Simulation summary

crystal & symmetry & system & method & remark & result \\
\hline
HfTiO$_4$ & P-4m2, #115 & at a pressure of 6 GPa & PET-MAD-S 1.6 (machine-learned potential) & - & volume 10 Å³ per atom \\
Mn3AuZn2 & P-3m1 & - & SevenNet-l3i5 (machine-learned potential) & - & formation energy 0.0 eV per atom \\
InGaS$_2$ & P-6m2, #187 & at a pressure of 0.5 GPa & PBE+D3(BJ) & - & volume 24 Å³ per atom \\
Cd$_2$SeTe & P3m1, #156 & (11-20) plane strained biaxially by -1.5% & Stillinger-Weber (force field) & without LO-TO splitting & highest zone-center phonon frequency 246 cm⁻¹ \\